amorphous InGaZnO4, O atom (bonded to 2 Ga and 1 Zn; 3.91 Å from the defect) at an O vacancy (charge +2; the missing O was bonded to 1 Ga and 3 Zn; nearest metals Zn at 2.1 Å, Zn at 2.6 Å, Zn at 2.7 Å, Ga at 2.9 Å and In at 3.5 Å) by HSE06 on r²SCAN geometries (remark: such values missed their lab check; a learned potential made the glass) → ¹⁷O quadrupolar coupling constant C_Q 3.82 MHz